Compound	System	Method	Remark	Electric quadrupole coupling constant C_Q of the O-17 nucleus [MHz]
amorphous multicomponent oxide with In, Ga and Zn cations in a mole ratio of 3:2:1	O atom (bonded to 2 In and 2 Ga; 2.64 Å from the defect) at an O vacancy holding one H (charge +1; as H on metal; the missing O was bonded to 1 In, 1 Ga and 1 Zn; nearest metals Ga at 1.8 Å, Zn at 1.9 Å, In at 2.3 Å, Ga at 3.2 Å and Ga at 3.5 Å)	LAK on r²SCAN geometries	such values missed their lab check; a learned potential made the glass	4.13